DD-RSH-CAM gives Sr2BiNbO6 in C2/m (on the lattice of Ba2BiNbO6) a computed band gap of 3.74 eV.

r2SCAN meta-GGA predicts that Mn6Al2O in P-3m1 has a net moment of 2.32 μB per atom.

DD-RSH-CAM gives hexagonal YHCl2 in P6_3/mmc, hexagonal (under uniaxial strain of -0.5% in the [1-100] direction) a computed smallest direct gap of 6.629 eV.

MACE-MPA-0 (machine-learned potential) predicts that tetragonal CaGeAs2 in I-42d, tetragonal has an elastic constant C11 of 106.6 GPa, an elastic constant C12 of 51.14 GPa, an elastic constant C13 of 33.22 GPa, an elastic constant C33 of 36.30 GPa and an elastic constant C44 of 12.44 GPa.